Calculated properties

At the LAK on r2SCAN geometries level, InAlP2:C (space group P-4m2) with C substituting 1.56% of P, [C_P] = 3.4×10²⁰ cm⁻³ (ordered alloy, periodic array of neutral dopants, at the undoped r2SCAN lattice, no spin-orbit coupling) (remark: not checked against measurements) shows a hole Fermi energy Ev − EF of the undoped host at equal hole density in the rigid-band approximation of 0.142 eV and a D(EF) for rigid bands of the pure host at matched hole density of 4.5e+21 per eV per cm³.